{"compound": "TaV2Mn3Sn2", "space_group": "Amm2", "method": "LAK", "remark": "doubtful: it includes the strain energy of another functional's geometry", "alloy formation enthalpy from the P-6m2 parent compounds V3Mn3Sn2 and Ta3Mn3Sn2 [meV atom⁻¹]": -30.18}
{"compound": "L12 NbCo3", "space_group": "Pm-3m", "system": "(111) surface, 6.2 Å film", "method": "vdW-DF-cx", "density of electronic states g(E) within roughly 0.2 eV on either side of the Fermi level [states/eV per atom]": 1.791}